DFT results

* SrGaGe (P63/mmc, No. 194), (10-14) face: r²SCAN+rVV10 vacuum work function 3.5 eV
* Sc2ZrAg (P4/mmm, No. 123), (110) face: r²SCAN vacuum work function 3.3 eV